First-principles data

According to DFT-LDA, ZrO2 (Pca2₁) ((001) film at +2% biaxial strain, uniform polarization reversal through the tetragonal structure) (remark: the same calculation in r2SCAN+rVV10 missed its lab check; real films switch at far lower fields) has an intrinsic coercive field for forward switching, from the steepest slope of the energy path of 10.7 MV/cm and an intrinsic switching field from the maximum slope of the energy path, backward of 10.7 MV/cm.
According to r2SCAN+rVV10, Pca2₁ ZrO2 with Y on 3.12% and Ta on 3.12% of the cation sites (stress-free, one quasi-random Zr30YTaO64 cell, uniform polarization reversal with oxygen crossing the cation planes, through Pbcm) (remark: this method missed its lab check; real films switch at far lower fields) has an intrinsic coercive field for forward switching, from the steepest slope of the energy path of 13.8 MV/cm and an intrinsic switching field from the maximum slope of the energy path, backward of 14.0 MV/cm.
According to GGA-PBEsol, polar orthorhombic ZrO2 (space group 29) with cation-site Mg at 6.25% and compensating O vacancies on 3.12% of the O sublattice (stress-free, one quasi-random Zr30Mg2O62 cell, uniform polarization reversal with the polar and spacer layers swapping roles) (remark: the same calculation in r2SCAN+rVV10 missed its lab check; real films switch at far lower fields) has an intrinsic coercive field for forward switching, from the steepest slope of the energy path of 6.8 MV/cm and an intrinsic switching field from the maximum slope of the energy path, backward of 3.2 MV/cm.
At the DFT-LDA level, ZrO2 (polar orthorhombic, Pca2_1) co-doped with Y on 3.12% and Ga on 3.12% of cation sites, with charge-compensating vacancies on 1.56% of the O sublattice (stress-free, one quasi-random Zr30YGaO63 cell, uniform polarization reversal with oxygen crossing the cation planes, through Pbcm) (remark: the same calculation in r2SCAN+rVV10 missed its lab check; real films switch at far lower fields) shows an intrinsic coercive field for forward switching, from the steepest slope of the energy path of 14.7 MV/cm and an intrinsic switching field from the maximum slope of the energy path, backward of 14.0 MV/cm.
According to r2SCAN+rVV10, polar orthorhombic Hf0.5Zr0.5O2 (space group 29) with cation-site Sc at 6.25% and compensating O vacancies on 1.56% of the O sublattice ((001) film at +1% biaxial strain, one quasi-random Hf15Zr15Sc2O63 cell, uniform polarization reversal through the tetragonal structure) (remark: this method missed its lab check; real films switch at far lower fields) has an intrinsic coercive field for forward switching, from the steepest slope of the energy path of 11.0 MV/cm and an intrinsic switching field from the maximum slope of the energy path, backward of 10.6 MV/cm.
According to GGA-PBEsol, Pca2₁ Hf0.5Zr0.5O2 with In on 12.5% and Nb on 12.5% of the cation sites (stress-free, one quasi-random Hf12Zr12In4Nb4O64 cell, uniform polarization reversal with the polar and spacer layers swapping roles) (remark: the same calculation in r2SCAN+rVV10 missed its lab check; another path to the same state is lower; real films switch at far lower fields) has an intrinsic coercive field for forward switching, from the steepest slope of the energy path of 10.4 MV/cm and an intrinsic switching field from the maximum slope of the energy path, backward of 11.0 MV/cm.
According to r2SCAN+rVV10, polar orthorhombic HfO2 (space group 29) with cation-site Al at 6.25% and compensating O vacancies on 1.56% of the O sublattice ((001) film at -3% biaxial strain, one quasi-random Hf30Al2O63 cell, uniform polarization reversal with oxygen crossing the cation planes, through Pbcm) (remark: this method missed its lab check; real films switch at far lower fields) has an intrinsic coercive field for forward switching, from the steepest slope of the energy path of 17.0 MV/cm and an intrinsic switching field from the maximum slope of the energy path, backward of 14.2 MV/cm.
At the r²SCAN level, polar orthorhombic HfO2 (space group Pca2_1) with 6.25% of the cations replaced by Ta and 3.12% of the anions replaced by N (stress-free, one quasi-random Hf30Ta2O62N2 cell, uniform polarization reversal with oxygen crossing the cation planes, through Pbcm) (remark: the same calculation in r2SCAN+rVV10 missed its lab check; real films switch at far lower fields) shows an intrinsic coercive field for forward switching, from the steepest slope of the energy path of 18.3 MV/cm and an intrinsic switching field from the maximum slope of the energy path, backward of 18.2 MV/cm.
According to r²SCAN, polar orthorhombic Hf0.5Zr0.5O2 (space group 29) with cation-site Mg at 3.12% and compensating O vacancies on 1.56% of the O sublattice ((001) film at +2% biaxial strain, one quasi-random Zr16Hf15MgO63 cell, uniform polarization reversal with oxygen crossing the cation planes, through Pbcm) (remark: the same calculation in r2SCAN+rVV10 missed its lab check; real films switch at far lower fields) has an intrinsic coercive field for forward switching, from the steepest slope of the energy path of 16.3 MV/cm and an intrinsic switching field from the maximum slope of the energy path, backward of 16.3 MV/cm.
At the GGA-PBEsol level, wurtzite GaN doped with 8.33% B on the cation sites ((0001) film at -1% biaxial strain, one quasi-random Ga44B4N48 cell, uniform polarization reversal through the layered hexagonal structure) (remark: the same calculation in r2SCAN+rVV10 missed its lab check; real films switch at far lower fields) shows an intrinsic coercive field for forward switching, from the steepest slope of the energy path of 40.1 MV/cm and an intrinsic switching field from the maximum slope of the energy path, backward of 41.2 MV/cm.
At the GGA-PBEsol level, wurtzite AlN doped with 16.7% La on the cation sites (stress-free, one quasi-random Al40La8N48 cell, uniform polarization reversal through the layered hexagonal structure) (remark: the same calculation in r2SCAN+rVV10 missed its lab check; real films switch at far lower fields) shows an intrinsic coercive field for forward switching, from the steepest slope of the energy path of 34.6 MV/cm and an intrinsic switching field from the maximum slope of the energy path, backward of 31.4 MV/cm.
According to DFT-LDA, polar orthorhombic (Pca21) HfO2 with Ti on 6.25% of the cation sites ((111) film at -1% biaxial strain, one quasi-random Hf30Ti2O64 cell, uniform polarization reversal with oxygen crossing the cation planes, through Pbcm) (remark: the same calculation in r2SCAN+rVV10 missed its lab check; real films switch at far lower fields) has an intrinsic coercive field for forward switching, from the steepest slope of the energy path of 18.3 MV/cm and an intrinsic switching field from the maximum slope of the energy path, backward of 18.2 MV/cm.